The (111) surface of K2TbNb5O15 (space group P4/mbm) was studied in DFT-r2SCAN, where its E_surf equals 0.92 J/m^2.

A (100)-oriented surface of PbCl2-type SrF₂ was studied in DFT-r2SCAN, where its E_surf equals 0.64 J/m^2. Measurements on SrF2 (fluorite, Fm-3m) find a surface energy of 0.356 J/m² (controlled cleavage).

A (0001)-oriented surface of rhombohedral LiSc₅P₄S₂ (space group R3̄m) was studied in DFT-r2SCAN, where its WF equals 2.85 eV.

AcMnGa3 (space group Pm-3m) (double counting: fixed, bands: pbesol, kelvin: 600) was studied in PBEsol+DMFT at 600 K with a fixed double counting, paramagnetic, where its band gap of the paramagnetic state from DMFT equals 0.0 eV, its m*/m_DFT from DMFT equals 1.47, its Sommerfeld constant per formula unit calculated within DMFT equals 7.2 mJ/(mol K²), its largest long-lived local moment along one axis in paramagnetic DMFT equals 0.65 μ_B and its maximum DMFT instantaneous local moment √⟨m_z²⟩ equals 2.15 μ_B.

Within DFT-r2SCAN, trigonal CoAgSnGe₂ (space group P3₁21) is found to have a ρ_calc of 8.07 g/cm3, a signed distance to the hull of all other phases (positive above) of 198 meV/atom, a cohesive energy per atom of 3.57 eV per atom and a total DOS at the Fermi energy of 0.44 per eV per atom.

rhombohedral NaBi₂InSe₄ (space group R3̄m) was studied in r²SCAN+rVV10, where its shear elastic modulus equals 23 GPa and its Young's modulus equals 59 GPa.

Within DFT-r2SCAN, a (211)-oriented surface of cubic Ta₂₄Os₅Au₃ (space group Im3̄) is found to have an E_surf of 3.03 J/m^2.

Within DFT-r2SCAN, orthorhombic BaSn₂AsN (space group C222₁) is found to have a theoretical Eg (direct) of 0.47 eV.

MnGa3O6 (space group P1) was studied in r²SCAN+U, where its maximum local moment m_max equals 3.29 μ_B, its saturation magnetisation μ_0M_s equals 0.00 T and its magnetic energy difference ΔE = E_other − EFM (lowest-energy other order) equals -7 meV per magnetic atom.

Within DFT-r2SCAN, Ga4Ge3 (space group C2/m) is found to have a net magnetic moment μ of 0.00 μB/atom.

Within r²SCAN+rVV10, cubic Rb₃NbTe₄ (space group I4̄3m) is found to have an average volume per atom of 41.6 Å³ per atom.

Within r²SCAN+U, rhombohedral ZrVO₃ (space group R3c) is found to have a ΔEf of -3.12 eV per atom.

Within DFT-r2SCAN, cubic Ni₃AlH (space group Pm3̄m) is found to have a shear elastic modulus of 104 GPa and a Young's modulus of 268 GPa.

Within DFT-r2SCAN, PdVSe4 (space group P-3m1) is found to have a B0 of 36 GPa.

Within DFT-r2SCAN, a (110)-oriented surface of tetragonal TaWO₄ (space group I4₁md) is found to have a WF of 4.83 eV.

Within DFT-r2SCAN, tetragonal Mo₅Ge₃ (space group I4/mcm) (no spin) is found to have a ΔEf of -0.10 eV per atom.

hexagonal YGa₃N₄ (space group P6₃mc) was studied in DFT-r2SCAN, where its theoretical band gap Eg equals 2.05 eV.

Within DFT-HSE06, half-Heusler LiCaAs is found to have a net magnetic moment μ of 0.00 μB/atom.

monoclinic SrY₃HfN₅ (space group P2₁/m) was studied in DFT-r2SCAN, where its theoretical band gap Eg equals 0.56 eV.

LiMnC (space group P4/nmm) was studied in DFT-r2SCAN, where its B0 equals 92 GPa.

Within DFT-r2SCAN, Al4O5 (space group P-1) is found to have a ρ_calc of 3.50 g/cm3, a signed distance to the hull of all other phases (positive above) of 61 meV/atom, a cohesive energy per atom of 6.18 eV per atom and a total DOS at the Fermi energy of 0.02 per eV per atom.

orthorhombic Sr₃VO₅ (space group Imma) was studied in r²SCAN+U, where its ΔEf equals -2.92 eV per atom.

orthorhombic GaTiO₃ (space group Pbam) was studied in r²SCAN+U, where its maximum local moment m_max equals 0.76 μ_B, its saturation magnetisation μ_0M_s equals 0.00 T and its magnetic energy difference ΔE = E_other − EFM (lowest-energy other order) equals -100 meV per magnetic atom.

Within G₀W₀@r²SCAN, orthorhombic CaPbO₃ is found to have a theoretical direct–fundamental quasiparticle gap difference (G₀W₀, electron–hole interaction neglected) of 0.00 eV.